Calculated properties

Formula	Space group	System	Method	Remark	Result
isolated SnO2(100) slab of 6 cation planes built from the α-PbO2-like Pbcn phase	-	indexed on a 4.7 × 5.7 × 5.2 Å cell, with 2 HF taken up on each face per 30 Å² cell	r2SCAN+rVV10	not checked against measurements; sensitive to the arrangement of H	absolute vacuum-level difference between the two surfaces 0.00 eV; change in ionization potential relative to the bare film (from the bulk VBM, averaged over both surfaces) -0.30 eV
gaseous VI	-	-	ωB97M-V//PBE0-D3(BJ)	-	energy of the broken-symmetry triplet relative to the quintet 60.9 kJ/mol
molybdenite (MoS2)	P6_3/mmc	platinum at the molybdenum position	r2SCAN+rVV10 with HSE06 band edges	-	maximum stable charge state 1 e
digenite (Cu9S5)	-	r2SCAN structure	PBEsol + Boltzmann transport with a constant mean free path	not checked against measurements	Δρ_⊥/ρ_0 (orbital, averaged over three axes, Bλ = 100 T·nm) 3.5 %; Δρ_⊥/ρ_0 (orbital, averaged over three axes, Bλ = 1000 T·nm) 77 %; relative resistivity change from orbital motion in a longitudinal magnetic field, averaged over three axes at Bℓ = 100 T nm 2.6 %; relative resistivity change from orbital motion in a longitudinal magnetic field, averaged over three axes at Bℓ = 1000 T nm 42 %
gas-phase dissociation SiCl3(dmp)⁺ → SiCl3 + dmp⁺ (rearranged)	-	dmp: 3-dimethylaminopropyl	ωB97M-V//ωB97X-D3(BJ)	not checked against measurements	fragmentation energy at 0 K 1.23 eV
otherwise H-passivated Si(110) surface	-	reaction Si2H5* + H* → SiH2* + SiH4(g) (elimination from an adsorbed fragment; the group's SiH3 leaves with the other site's H, and its Si atom bonds to that site) at two bonded surface atoms (Si-Si2H5 and Si-H), 1.25 nm² cell	r2SCAN+rVV10	-	zero-point correction to the activation barrier -0.07 eV; zero-point correction to the reaction energy (to the separated products) -0.05 eV
dissociative ionization of gas-phase HfBr2 by electron impact to give HfBr⁺ + Br + 2e⁻	-	-	CCSD(T)//ωB97X-D3(BJ)	not checked against measurements	thermodynamic threshold energy at 0 K 11.51 eV
gaseous CoH2⁺	-	triplet, rearranged, cation of: cobalt dihydride	ωB97X-D3(BJ)	-	zero point energy (ZPE) 0.393 eV
W	Im-3m	CTB on (112), under 2% compressive biaxial strain in the plane	PBEsol on r2SCAN geometries	not checked against measurements	planar fault energy 664 mJ/m²
β-Si3N4 (0001) facet functionalized with NH2 at 6.0/nm² and NH at 6.0/nm²	-	surface N atom (bonded to 2 H and Si, and to Al of the adsorbate; donating an H bond to N; level with the adsorbate-free surface's top heavy atom) beside intact adsorbed AlMe2Cl, coverage 0.67 per nm²	r2SCAN ΔSCF on r2SCAN+rVV10 geometries	its lab check passed, but had no case like this	N 1s core-level binding energy (CLBE, from the surface's pre-adsorption vacuum level, aligned to one measured peak) 402.85 eV; ΔBE(N 1s) vs. the substrate peak 2.43 eV; N 1s CLS in the initial-state approximation, relative to the substrate peak 1.70 eV; screening component of the substrate-referenced nitrogen 1s binding-energy shift 0.73 eV
CH3CHC(O)CHCHCHCH on the (111) surface of nickel	-	-	r2SCAN+rVV10//rev-vdW-DF2	the same calculation in rev-vdW-DF2 missed its lab check; close to its periodic image, so may depend on the cell's size	formation energy w.r.t. CH4(g) + H2O(g) + H2(g) 6.81 eV
amorphous indium gallium oxide with an atomic In:Ga ratio of 1:2	-	O vacancy (charge +1; the missing O was bonded to 3 Ga; nearest metals Ga at 1.8 Å, Ga at 2.3 Å, Ga at 2.7 Å, Ga at 2.9 Å and Ga at 3.0 Å)	r2SCAN	not checked against measurements; a learned potential made the glass; it may ionize in a larger cell; this form is never the stable one in HSE06	square root of the second central moment of the full EPR spectrum due to In, Ga and H hyperfine interactions 130.2 mT; second-moment width √M_2 of the full In, Ga and H ESR hyperfine envelope omitting the nucleus with the largest share of M_2 26.4 mT; spin-density participation ratio normalised to a cell of about 180 atoms 0.027
CCCCC* → CCC* + C2* over the Si-terminated (011) facet of PtSi (b < a < c)	-	-	r2SCAN+rVV10//rev-vdW-DF2	not checked against measurements; the surface itself rearranges	ΔE_rxn (species adsorbed separately) 1.41 eV
amorphous indium zinc oxide with an atomic In:Zn ratio of 2:1	-	Zn atom (bonded to 5 O at 1.98 to 2.17 Å), defect-free, quenched sample 1	LAK on r2SCAN geometries	such values missed their lab check; a learned potential made the glass	QCC C_Q for Zn-67 26.5 MHz
Li and P co-doped wurtzite GaN (12.5% and 12.5% of cation sites, respectively)	-	stress-free, one quasi-random Ga36Li6P6N48 cell	r2SCAN	the same calculation in r2SCAN+rVV10 missed its lab check	basal-plane high-frequency permittivity ε_∞,11, 3 ∥ c 5.26; ε_zz^∞ (z ∥ c) 5.42
H_i near the a-SiO2/a-InGaZnO4 interface	-	1.9 Å into the amorphous InGaZnO4 from interface 2, bonded to 1 O at charge +1, bonded to 1 O at charge -1, Fermi level at the VBM of amorphous InGaZnO4, against H2 molecules	HSE06	one site in one model; the H stays a proton, with its electrons on the stack's own atoms; not checked against measurements	formation energy, charge state 0 1.31 eV; formation energy, charge state -1 3.46 eV
polar orthorhombic Hf0.5Zr0.5O2 with Ge substituting for 6.25% of the cations	-	clamped to the polar phase's (001) plane at -2% biaxial strain, in its own lowest orientation, one quasi-random Hf15Zr15Ge2O64 cell	HSE06 on r2SCAN+rVV10 geometries	not checked against measurements	E_HOMO − E_HOMO(polar Pca2_1 film), anion-aligned -0.05 eV; conduction-band offset relative to the polar Pca21 film (anion-aligned) -0.05 eV
Sn at the Σ5 (310)[001] symmetric tilt grain boundary in fcc Rh	-	substituting on the most compressed Rh site, one solute atom per 0.91 nm²	r2SCAN	this method missed its lab check	solute segregation energy, referenced to a substitutional site in bulk Rh (negative values favour segregation) -0.09 eV
amorphous gallium zinc oxide with an atomic Ga:Zn ratio of 1:1	-	O atom (bonded to 1 Ga and 2 Zn; 3.43 Å from the defect) at interstitial H (charge -1; as H on metal; nearest metals Ga at 1.6 Å, Ga at 2.2 Å, Ga at 3.0 Å, Zn at 3.1 Å and Zn at 3.3 Å)	HSE06 on r2SCAN geometries	such values missed their lab check; a learned potential made the glass; usually not the lowest form at this charge	C_Q (e²qQ/h) of ¹⁷O 5.30 MHz
orthorhombic Pca2_1 Hf0.5Zr0.5O2:Y (6.25% of cation sites) with compensating vacancies on 1.56% and additional uncompensated vacancies on 1.56% of the O sites	-	stress-free, one quasi-random Hf15Zr15Y2O62 cell, uniform polarization reversal through the tetragonal structure	r2SCAN	the same calculation in r2SCAN+rVV10 missed its lab check; real films switch at far lower fields	intrinsic switching field from the maximum slope of the energy path, forward 9.6 MV/cm; theoretical intrinsic coercivity from the steepest slope of the polarization-reversal path, backward 7.0 MV/cm
gaseous ZrCl2Br2⁺	-	doublet, cation of: dibromodichlorozirconium	ωB97X-D3(BJ)	-	zero point energy (ZPE) 0.116 eV; lowest vibrational frequency in the harmonic approximation 54 1/cm; highest vibrational frequency in the harmonic approximation 491 1/cm
InCl3 adsorbed at the bare (110) facet of NiAl	-	coverage 1.08 per nm², intact	r2SCAN+rVV10	-	shortest In(adsorbate)-Ni(surface) bond length 2.45 Å; shortest Cl(adsorbate)-Al(surface) bond length 2.32 Å; maximum adsorption-induced In–Cl bond length change 0.339 Å
MnP-type RhSi(011) slab in which one Rh atom 0.8 Å below the Si-terminated surface is replaced by Cu	-	axes b < a < c	BEEF-vdW on rescaled rev-vdW-DF2 geometries	the same calculation in rev-vdW-DF2 missed its lab check on pure metals	Cu-for-Rh substitution energy vs. solid copper and rhodium 1.23 eV; segregation energy ΔE_seg referenced to a like site 3.3 Å beneath the surface (negative values favour this site) -0.31 eV
MnI⁺ → Mn⁺ + I in the gas phase	-	-	ωB97M-V//ωB97X-D3(BJ)	not checked against measurements; includes a large, rough spin-orbit shift	fragmentation energy at 0 K 2.03 eV